Calculated properties

Compound	Symmetry	System	Theory	E − E_ref per 9-atom cell (ref. = spin state with local moments up to 2.14 μB and a summed moment of 18.03 μB) [eV]
Co	Fm-3m	free-standing 0.59 nm diameter [100] nanowire, 9 atoms per repeat, in a competing spin state with moments of up to 2.16 μB that sum to 18.31 μB	r²SCAN on rescaled PBEsol geometries	0.424